At the rVV10 level, rhombohedral Mg2AsPS6 (No. 146) shows a lowest optical phonon at the zone centre (negative if imaginary) of 83.24 cm⁻¹.
At the MACE-MPA-0 (machine-learned potential) level, rhombohedral CsAu2RhCl6 (No. 148) shows a lowest optical phonon at the zone centre (negative if imaginary) of 25.57 cm⁻¹.
According to HSE06 hybrid DFT, monoclinic Na2Ga2TeSe3 (No. 5) has a lowest optical phonon at the zone centre (negative if imaginary) of 50.05 cm⁻¹.
According to HISS, tetragonal MgTi2Ir3 (No. 123) has a lowest optical phonon at the zone centre (negative if imaginary) of 57.41 cm⁻¹.